First-principles data

- WMoSi4 (space group Cmmm): PET-OMat-S (machine-learned potential) minimum optical phonon frequency ω<sub>min</sub> at the Γ point (imaginary modes negative) 182.2 cm⁻¹
- MgCd<sub>2</sub>ZnS<sub>4</sub> (space group P3m1), neutral S vacancy defect (Vac<sub>S</sub>) (next to 1 Cd and 3 Mg), 32-atom cell, chemical potentials of the pure elements: DFT-PBEsol formation energy 3.49 eV
- Mo<sub>2</sub>Pt<sub>3</sub>Au<sub>3</sub> (space group P4mm), substitutional Zn impurity at the Au site (Zn<sub>Au</sub>) (next to 4 Au, 4 Mo and 4 Pt), 8.33% Zn doping: DFT-PBE near-Fermi-level density of states (DOS, window half-width ≈ 0.4 eV) 1.498 states/eV per atom
- TaNbSe<sub>2</sub>Te<sub>2</sub> (space group Cm): DFT (LDA) near-Fermi-level density of states (DOS, window half-width ≈ 0.2 eV) 0.788 states/eV per atom